First-principles data

Within HSE06-D3(BJ)//r2SCAN+rVV10, the reaction H* + H* → H2(g) (recombinative desorption) at two neighbouring atoms of a step's edge (C-H and C-H) on bilayer-stepped 4H-SiC(0001):H surface (cell cross-section 2.62 nm² parallel to the surface) (remark: not checked against measurements; its electronic state is in doubt) is found to have an E_rxn, adsorbed final state, no desorption of 4.37 eV and a desorption energy of the gas-phase product of 0.08 eV.